compound  symmetry  system  method  remark  result
Mo5 W4 Zr1  P4/mmm  -  r2SCAN+SOC  -  mean atomic volume 16.3 Å3/atom
Ir3 Pt1 (112̄0)  R3̄m  6.8 Å thick film  DFT (PBEsol)  -  surface energy γ 3.00 J m-2
Ni5 Ru1 (010)  Pmmn  15.0 Å thick film  DFT (r2SCAN)  -  mean NN distance 2.452 Å; geometric slab thickness excluding atomic radii 13.62 Å; smallest interatomic separation 2.401 Å
Ca1 Cu2 Mg1 P2 (112̄0)  P3̄m1  7.9 Å thick film  hybrid DFT (HSE06)  -  calculated smallest valence-to-conduction band gap at the same k-point 1.052 eV
Ga6 Mo1 Nb1 Zr8  I4̄2m  -  r2SCAN+SOC  -  calculated band gap 0.00 eV
CrMn2Ni  Fm-3m  -  PET-OMat-S (machine-learned potential)  -  lowest Γ-point phonon frequency excluding acoustic modes (imaginary reported as negative) 202.0 cm^-1
RhPdO2  R-3m  neutral Rh vacancy, 28-atom cell  PBEsol+DMFT  -  maximum dynamically screened moment of a d shell in the paramagnetic state 0.224 μ_B; largest instantaneous d-shell magnetic moment 1.205 μ_B
CoMnO3  R-3  Fe substituting for Mn, 1 in 8  DFT (r2SCAN)  doubtful  substitution energy E_sub 1.74 eV
Mn3B2  P4/mbm  (101) surface, 3.8 Å film  HISS  doubtful: it includes the strain energy of another functional's geometry  surface energy γ 2.12 J m-2
Cu8 Mg1 Y3  Cm  Pd_Cu (site 3 of 4), site fraction 1/24  hybrid DFT (HSE06)  -  N(E) within ~0.4 eV of EF 0.471 states/eV per atom
Al1 In2 Mg9  P4/mmm  neutral Al_In, 48-atom supercell, elemental reference states  DFT (PBEsol)  -  formation enthalpy 0.45 eV
Co1 Ni4 Rh4  I4/mmm  -  TM  -  net magnetization 0.68 μ_B/atom
Pd8Au2Te  C2/m  -  DFT (r2SCAN)  -  N(E) within ~0.4 eV of EF 0.795 states/eV per atom
Mg2CdZnS4  Cm  (010) surface, 8.0 Å film  PET-OMAD-S (machine-learned potential)  -  surface energy γ 0.48 J m-2
Al5 B2 N7  R3m  -  hybrid DFT (HSE06)  -  calculated widest gap in the density of states around EF 3.872 eV; calculated energy of the lowest unoccupied state relative to the highest occupied state 3.872 eV
Ir1 Sn2  Fm3̄m  Be_Sn, Be doping level: 6.25%  DFT (PBEsol)  -  N(E) within ~0.4 eV of EF 0.474 states/eV per atom
Hf2 Se1 Te5 Zr1  P3m1  Nb_Hf (next to 6 Te), site fraction 1/8  r2SCAN+D3(BJ)  -  N(E) within ~0.4 eV of EF 0.259 states/eV per atom
Au6 Cu5 Ni1 (001)  Immm  11.9 Å thick film  EAM (force field)  -  surface energy γ 1.30 J m-2
InGa3Al2N6  P31m  C substituting for N (next to 1 Al and 3 Ga), 1 in 18  DD-r2SCANH  -  calculated widest gap in the density of states around EF 2.635 eV; calculated energy of the lowest unoccupied state relative to the highest occupied state 0.000 eV; net spin magnetization integrated over the cell 1 μ_B; largest local magnetic moment (spin contribution) 0.262 μ_B
Au1 Ge1 In2 Sr1  I4mm  Hf_Sr, site fraction 1/5  DFT (LDA)  doubtful: it includes the strain energy of another functional's geometry  substitution energy E_sub 3.87 eV
LaTaO4  Cmc21  Te substituting for Ta, 12.5% Te  DFT (PBEsol)  -  calculated widest gap in the density of states around EF 1.810 eV; calculated energy of the lowest unoccupied state relative to the highest occupied state 0.245 eV
Al1 Y4 Zn5  Amm2  -  DFT (r2SCAN)  -  N(E) within ~0.4 eV of EF 0.758 states/eV per atom; Y₂Al₃–Y₂Zn₃ mixing energy (Cmcm endmembers as reference) -5.431 meV atom⁻¹
Re1 S6 W2  Cm  -  r2SCAN+D3(BJ)  -  calculated band gap 0.00 eV
Mn1 Sb2 Yb1  P4/nmm  neutral V_Mn, 32 atoms per supercell  DFT (PBEsol)  doubtful: the moment doesn't fit the electron count, so bands are partly filled on this k-mesh  net spin magnetization integrated over the cell 2.743 μ_B; largest local magnetic moment (spin contribution) 3.288 μ_B